DFT results

cubic perovskite BaO3Zr, -3% biaxial strain in the (001) plane by AM05 -> effective mass of electrons 0.46 m_0